Simulation summary

According to DFT-PBEsol, rhombohedral SnGeSeTe (R-3m, #166) (R-3m ordering, 12% unlike pairs) has a V/N of 26.0 Å³/atom. At the optB88-vdW level, orthorhombic FeCoNi6B4 (Amm2, #38) shows a density of states within about 0.4 eV of the Fermi energy of 0.764 states/eV per atom, a spin polarisation of the electronic states near the Fermi level of -19.45 % and a largest single-site spin moment (m_max) of 2.082 μB. According to DFT-PBEsol, monoclinic BaZnGa2Ge (C2, #5) has an E_f of -0.40 eV/atom. According to PET-OMat-S (machine-learned potential), SmAgGe (Cmc21) has an elastic-constant Debye temperature TD of 264.7 K. According to DFT (r2SCAN), orthorhombic NaSbTe2 (Fdd2, #43) (remark: doubtful: the cells may differ in a second way, such as a distortion that only some of them made, so their differences needn't come from the stated change) has an energy relative to the ordered C2/c structure of -0.365 meV per atom. At the r2SCAN+D3(BJ) level, orthorhombic AuS2TaO7 (Cmcm, #63) shows an E_f of -1.54 eV/atom. According to DFT-PBEsol, tetragonal NpIr2Si2 (P4/nmm, #129) (+2.25% strain applied along the [001] axis) (remark: not the ground state) has a magnetization M of 0.69 μ_B/atom. According to DFT (LDA), monoclinic AgMgInTe3 (Cm, #8) has a V/N of 32.3 Å³/atom.